DFT results

Q: What does DFT-r2SCAN give for aluminum at a Σ = 27 (115)[1$\bar{1}$0] symmetrical tilt boundary in an fcc copper bicrystal (solute coverage of one atom per 1.00 nm²) (remark: only its sign was checked against measurements)?
A: The Rice-Wang change in the work of separation per solute atom (negative if embrittling) (solute at its most stable site on either fracture surface) is -0.06 eV and the change in the work of separation per area (solute at its most stable site on either fracture surface) is -0.01 J/m².

Q: What does r2SCAN with half a core hole give for an O atom (of a hydroxyl; neighbours Ga at 1.84 Å (which has 4 O), In at 2.12 Å (5 O); H at 1.042 Å; 1.04 Å from the defect) at interstitial H (charge +1; as a hydroxyl; nearest metals Ga at 2.3 Å, In at 2.7 Å, In at 2.8 Å, Ga at 2.8 Å and In at 3.0 Å) in amorphous InGaZnO4 (1 eV broadening, energy scale calibrated to ZnO's measured peak) (remark: such values missed their lab check; a learned potential made the glass)?
A: The onset of the O K-edge absorption (where the cross-section reaches 0.25 Mb) is 533.18 eV, the centroid of the O K-edge absorption (over 528 to 548 eV) is 540.26 eV, the peak energy of the O K-edge absorption (1st of 2 peaks) is 536.6 eV and the peak energy of the O K-edge absorption (2nd of 2 peaks) is 542.3 eV.

Task: estimate the DFT-r2SCAN result for H trapped at a vacancy in Au in Fm-3m (H next to 3 Au, including the vacancy's formation, H taken from H2 gas) (remark: not checked against measurements).
Answer: solution energy (without zero-point energy) 1.01 eV and solution energy (with zero-point energy) 1.03 eV

Q: What does PBEsol on HSE06 geometries give for N on Si's site in beta-Si3N4 in P63/m (charge +2, spin 1/2, about Cs symmetry, nucleus: Si with 4 N at 1.72 to 1.73 Å, 1.72 Å from the atom with the most spin, the higher in isotropic coupling's size of 2 such)?
A: The net spin on the atom (in its Voronoi cell) is 0.008 electrons.

Q: What does ωB97M-V/SMD//B3LYP-D4 with 12 explicit outer waters give for the aqueous half-reaction [Cu(C10H12N2O8)]²⁻ + H2O + e⁻ ⇌ [Cu(C10H12N2O8)(H2O)]³⁻ (ligand, in any protonation state: ethylenediaminetetraacetate) (remark: the method's mean absolute error on like measurements is 0.19 V)?
A: The standard reduction potential vs SHE is -0.57 V.

Task: estimate the ωB97M-V//ωB97X-D3(BJ) result for the gas-phase dissociative electron attachment e⁻ + CH2OMe → CH3OCH⁻ + H (parent molecule: methoxymethyl radical) (remark: not checked against measurements).
Answer: thermochemical threshold energy at 0 K 3.73 eV

Q: What does HSE06 (relaxed in HSE06) give for O-site vacancy in the amorphous phase of In$_{2}$O$_{3}$ (sample #6 (180 atoms), Fermi level at the CBM, relative to ½O$_{2}$) (remark: a learned potential made the glass; not checked against measurements)?
A: The formation energy at the most stable site (charge 0) is 2.41 eV.

Task: estimate the ωB97M-V//ωB97X-D3(BJ) result for the gas-phase ion-pair formation e⁻ + SnH2(OMe)2 → SnH2(OMe)⁻ + OCH3⁺ (rearranged) + e⁻ (remark: not checked against measurements).
Answer: thermochemical threshold energy at 0 K 8.28 eV

Task: estimate the DFT-r2SCAN result for an excess hydrogen atom in a-Ti$_{35}$Si$_{22}$N$_{43}$ (in one cell, at the highest saddle of the easiest endless path, with nearby atoms Si 1.63, Si 1.82, N 2.33 Å away) (remark: a learned potential made the glass; no mode is imaginary here, as the unstable one also moves the host).
Answer: vibrational frequency of H in the fixed host (lowest of three modes) 555 cm⁻¹, vibrational frequency of H in the fixed host (middle of three modes) 814 cm⁻¹ and vibrational frequency of H in the fixed host (highest of three modes) 1305 cm⁻¹

Q: What does r2SCAN ΔSCF give for an O atom (of a hydroxyl; neighbours Ga at 2.00 Å (which has 5 O), In at 2.22 Å (6 O), In at 2.26 Å (5 O); H at 0.983 Å; 0.98 Å from the defect) at interstitial H (charge -1; as a hydroxyl; nearest metals Ga at 2.3 Å, In at 2.4 Å, Zn at 2.7 Å, In at 2.7 Å and Zn at 2.8 Å) in amorphous 2:1:2 indium-gallium-zinc oxide (remark: a learned potential made the glass; it may ionize in a larger cell; metals trap two of the electrons, and in HSE06 such forms are almost never as stable as charge +1; without the cell's charged background, about 0.2 eV higher per unit of positive charge)?
A: The core-level O 1s binding-energy shift (relative to its element's mean in the defect-free film) is 1.73 eV.

Task: estimate the optB88-vdW//rev-vdW-DF2 result for Mo(PF$_{3}$)$_{6}$ adspecies on the Si termination of Mo$_{3}$Si(110) (remark: the same calculation in rev-vdW-DF2 missed its lab check).
Answer: adsorption energy (negative if bound) -0.70 eV and formation energy (against Mo(s), HF(g), PH3(g) and H2(g)) -13.10 eV

Q: What does DFT-PBEsol give for a 2-atom Al cluster on W(110) (lowest form found, unreacted with the surface) (remark: the same calculation in r2SCAN+rVV10 missed its lab check)?
A: The binding energy per atom against isolated adatoms (positive if bound) is 0.19 eV, the energy to detach one atom as an isolated adatom is 0.37 eV, the energy per atom relative to the bulk metal is -0.61 eV and the binding energy per atom against free atoms (positive if bound) is 4.42 eV.

Task: estimate the DFT-r2SCAN result for wurtzite Al0.75Sc0.25N with O on 6.25% of the anion sites and compensating vacancies on 2.08% of the cation sites ((0001) film at -1% biaxial strain, one quasi-random Al35Sc12N45O3 cell, single domain) (remark: not checked against measurements).
Answer: elastic constant C11 327 GPa, elastic constant C12 152 GPa, elastic constant C13 121 GPa, elastic constant C33 276 GPa and elastic constant C44 95 GPa

Q: What does r2SCAN+SOC + a Boltzmann size-effect model give for cubic Laves phase ZrMo$_{2}$ (no grain boundaries, completely diffuse surface scattering, orientation average) (remark: not checked against measurements; its bulk resistivity comes from a calculation that missed its lab check)?
A: The thin-film resistivity at 295 K (5 nm thick) is 24.3 μΩ cm, the thin-film resistivity at 295 K (10 nm thick) is 18.7 μΩ cm, the thin-film resistivity at 295 K (20 nm thick) is 15.7 μΩ cm and the thin-film resistivity at 295 K (50 nm thick) is 14.0 μΩ cm.

Q: What does r2SCAN-D4//ωB97X-D3(BJ) give for the gas-phase addition of NH$_{3}$ to RuOF$_{4}$ to form Ru(NH$_{2}$)(OH)F$_{4}$ (remark: not checked against measurements; spin-contaminated)?
A: The activation enthalpy at 298 K (from separated reactants, singlet path) is 92.4 kJ/mol.

Task: estimate the rev-vdW-DF2 on r2SCAN+rVV10 geometries result for one Li adatom on free-standing monolayer 1H-MoS$_{2}$ with one Mo replaced by Re (remark: the same calculation in r2SCAN+rVV10 missed its lab check).
Answer: binding energy (at its deepest site, against the free atom, positive if bound) 2.01 eV, energy relative to the free atom (at the transition state for passing through) 1.38 eV, energy relative to an adatom on the pristine sheet (at its deepest site) -0.28 eV and energy relative to an adatom on the pristine sheet (at the transition state for passing through) 3.10 eV